Calculated properties

Calculations on (100) cleavage with P replacing Mo atoms at the fracture plane in Mo [Im-3m] (1 P per 4 primitive in-plane unit cells (planar density 2.52 × 10¹⁴ cm⁻²), electrically neutral cell, fracture plane between layers initially 1.58 Å apart) with r2SCAN+rVV10 on r2SCAN geometries (remark: not checked against measurements; r2SCAN probably overstates the clean faces' magnetism) yield a change in unrelaxed cleavage energy per P atom with respect to the pristine crystal of -2.34 eV, a critical stress σc for rigid cleavage, estimated at the r²SCAN peak-stress opening of 40.6 GPa and a relative change in peak traction compared with the pure crystal, estimated at the r2SCAN peak opening of -8.9 %.

Calculations on (10-10) cleavage with P replacing N atoms at the fracture plane in GaN [P63mc] (wurtzite-type, 1 P per 4 planar primitive cells (1.51 at./nm²), electrically neutral cell, fracture through the 1.84 Å gap between atomic planes, Ga and N in the outermost layer of each face) with r2SCAN+rVV10 on r2SCAN geometries (remark: not checked against measurements) yield a change in unrelaxed cleavage energy per P atom with respect to the pristine crystal of -1.22 eV, a critical stress σc for rigid cleavage, estimated at the r²SCAN peak-stress opening of 36.5 GPa and a relative change in peak traction compared with the pure crystal, estimated at the r2SCAN peak opening of -5.4 %.